Simulation summary

orthorhombic TiCoIrAl (Pmmm, no. 47), +2% biaxial strain in the (010) plane
functional: DFT (PBE)
remark: doubtful
N(E) within ~0.2 eV of EF: 0.493 states/eV per atom
ΔE vs. the undeformed cell: 10.06 meV atom⁻¹

Re2S3Se (P3m1), at 1.5 GPa
functional: r2SCAN+rVV10
N(E) within ~0.2 eV of EF: 0.866 states/eV per atom